Calculated properties

HSE06 + SOC predicts that Sb-doped a-Ti₀.₅₀(Si,Ge)0.50/Si₀.₅Ge₀.₅ contact sample 11 (dopant on Si site 2, plane 1, coordination: 2 Ge + 2 Si) has a segregation energy with respect to a bulk site of -1.12 eV and a shift in the Schottky barrier for electrons of -0.550 eV.
r²SCAN (our DFT code, on VASP's structure) predicts that B-doped a-Ti₀.₃₃(Si,Ge)0.67/Si₀.₅Ge₀.₅ contact sample 2 (dopant on Si site 1, plane 2, coordination: 2 Ge + 2 Si) has a segregation energy with respect to a bulk site of 0.13 eV and a shift in the Schottky barrier for electrons of 0.320 eV.
HSE06 (VASP, unrelaxed, spin: True) gives B for Si in plane 3 (site 1, with 4 Si as neighbours) at a contact of amorphous Ti0.50Si0.50 on Si, wide sample 1 a segregation energy with respect to a bulk site of -1.20 eV and a shift in the Schottky barrier for electrons of 0.199 eV.
HSE06 + SOC predicts that wide model 1 of the a-Ti₀.₅₀Si₀.₅₀/Si interface with Se_Si in plane 4 (site 1, 4 Si in the first shell) has a segregation energy with respect to a bulk site of -1.66 eV and a shift in the Schottky barrier for electrons of -0.350 eV.
HSE06 (VASP, unrelaxed) predicts that arsenic incorporated on the silicon site surrounded by 1 Ti, 3 Ge and 1 Si (plane 2, site 3) in sample 4 of Si₀.₅Ge₀.₅ contacted with amorphous Ti₀.₃₃(Si,Ge)0.67 has a segregation energy with respect to a bulk site of -0.33 eV and a shift in the Schottky barrier for electrons of -0.338 eV.
r²SCAN (our DFT code, on VASP's structure) gives As for Si in plane 4 (site 1, with 4 Si as neighbours) at a contact of amorphous Ti0.33Si0.67 on Si, sample 3 a segregation energy with respect to a bulk site of -0.41 eV and a shift in the Schottky barrier for electrons of -0.910 eV.
r²SCAN (our DFT code, on VASP's structure, k points: 4) gives S-doped a-Ti₀.₃₃(Si,Ge)0.67/Si₀.₅Ge₀.₅ contact sample 4 (dopant on Si site 1, plane 4, coordination: 1 Ge + 3 Si) a segregation energy with respect to a bulk site of -0.44 eV and a shift in the Schottky barrier for electrons of -0.379 eV.
r²SCAN (VASP, relaxed, force limit: 0.01) gives the gallium dopant replacing silicon at film site 1, next to 4 Ti and 3 Si atoms, in sample 3 of an amorphous Ti₀.₅₀Si₀.₅₀ contact to silicon a segregation energy with respect to a bulk site of -0.86 eV, a shift in the Schottky barrier for electrons of 0.025 eV and a dopant-induced volume change of 2.24 Å^3.
HSE06 + SOC predicts that the Ga dopant occupying the Ge position surrounded by 8 Ti and 1 Si within amorphous Ti₀.₅₀(Si,Ge)0.50 in contact with Si₀.₅Ge₀.₅ (site 13 of sample 3) has a segregation energy with respect to a bulk site of -0.31 eV and a shift in the Schottky barrier for electrons of -0.013 eV.
r²SCAN (VASP, unrelaxed, spin orbit: False) predicts that substitutional Sn on Si site 2 (3 Co and 4 Si neighbors) in layer 1 of the a-Co₀.₅₀Si₀.₅₀/Si interface (sample 1) has a segregation energy with respect to a bulk site of 0.42 eV and a shift in the Schottky barrier for electrons of -0.01 eV.
r²SCAN (VASP, unrelaxed, k points: 4) predicts that P substituting for Ge in plane 5 (site 3, 2 Ge and 2 Si neighbors) at the a-Ti₀.₅₀(Si,Ge)0.50/Si₀.₅Ge₀.₅ interface, sample 22 has a segregation energy with respect to a bulk site of -0.31 eV and a shift in the Schottky barrier for electrons of -0.770 eV.
HSE06 + SOC predicts that sample 1 of the contact of amorphous Ti₀.₅₀Si₀.₅₀ on silicon with Si replaced by Sb at plane 2, site 1 (4 Si neighbours) has a segregation energy with respect to a bulk site of -0.81 eV and a shift in the Schottky barrier for electrons of -0.072 eV.
r²SCAN (VASP, unrelaxed, k points: 4, spin orbit: False) predicts that sample 4 of the contact of amorphous Ni₀.₅₀Si₀.₅₀ on silicon with Si replaced by Sb at plane 5, site 3 (4 Si neighbours) has a segregation energy with respect to a bulk site of -0.49 eV and a shift in the Schottky barrier for electrons of -1.359 eV.
HSE06 (VASP, unrelaxed, k points: 2) gives Se-doped a-Ti₀.₅₀(Si,Ge)0.50/Si₀.₅Ge₀.₅ contact sample 13 (dopant on Si site 2, plane 4, coordination: 2 Ge + 2 Si) a segregation energy with respect to a bulk site of -0.89 eV and a shift in the Schottky barrier for electrons of -0.960 eV.
HSE06 + SOC predicts that sample 3 of the contact of amorphous Pt₀.₅₀Si₀.₅₀ on silicon with Si replaced by P at plane 3, site 1 (4 Si neighbours) has a segregation energy with respect to a bulk site of -1.18 eV and a shift in the Schottky barrier for electrons of -0.690 eV.
r²SCAN (VASP, unrelaxed, k points: 2) predicts that an amorphous Ti₀.₅₀Si₀.₅₀ contact on Si (sample 23) with P at void site 2 of the film, next to 3 Ti and 5 Si atoms has a segregation energy with respect to a bulk site of 2.50 eV and a shift in the Schottky barrier for electrons of 0.039 eV.
r²SCAN (our DFT code, unrelaxed, k points: 4, spin orbit: False) gives Sn for Si in plane 1 (site 1, with 3 Ti and 3 Si as neighbours) at a contact of amorphous Ti0.50Si0.50 on Si, sample 11 a segregation energy with respect to a bulk site of -0.46 eV and a shift in the Schottky barrier for electrons of -0.004 eV.
HSE06 + SOC predicts that the selenium dopant replacing germanium at film site 7, next to 4 Ti and 1 Ge atoms, in sample 2 of an amorphous Ti₀.₅₀Ge₀.₅₀ contact to germanium has a segregation energy with respect to a bulk site of -2.98 eV and a shift in the Schottky barrier for electrons of 0.021 eV.
HSE06 + SOC gives indium incorporated on the silicon site surrounded by 1 Ti, 2 Ge and 2 Si (plane 1, site 2) in sample 2 of Si₀.₅Ge₀.₅ contacted with amorphous Ti₀.₃₃(Si,Ge)0.67 a segregation energy with respect to a bulk site of -0.81 eV and a shift in the Schottky barrier for electrons of -0.01 eV.
r²SCAN (our DFT code, unrelaxed) predicts that Al for Si in plane 2 (site 1, with 4 Si as neighbours) at a contact of amorphous Ti0.33Si0.67 on Si, sample 2 has a segregation energy with respect to a bulk site of -0.21 eV and a shift in the Schottky barrier for electrons of 0.356 eV.
r²SCAN (VASP, unrelaxed, k points: 4, spin orbit: False) predicts that sample 7 of the contact of amorphous Ti₀.₅₀Si₀.₅₀ on silicon with Si replaced by In at plane 3, site 1 (4 Si neighbours) has a segregation energy with respect to a bulk site of -0.7 eV and a shift in the Schottky barrier for electrons of 0.423 eV.
HSE06 + SOC predicts that S for Si in plane 1 (site 2, with 2 Ti and 3 Si as neighbours) at a contact of amorphous Ti0.50Si0.50 on Si, sample 13 has a segregation energy with respect to a bulk site of -1.61 eV and a shift in the Schottky barrier for electrons of -0.190 eV.
r²SCAN (VASP, unrelaxed, k points: 4, spin orbit: False) gives sample 2 of the contact of amorphous Hf₀.₅₀Si₀.₅₀ on silicon with Si replaced by P at plane 5, site 1 (4 Si neighbours) a segregation energy with respect to a bulk site of -0.25 eV and a shift in the Schottky barrier for electrons of -0.594 eV.
HSE06 + SOC predicts that the arsenic dopant replacing silicon at film site 2, next to 4 Co and 2 Si atoms, in sample 1 of an amorphous Co₀.₅₀Si₀.₅₀ contact to silicon has a segregation energy with respect to a bulk site of -0.47 eV and a shift in the Schottky barrier for electrons of -0.04 eV.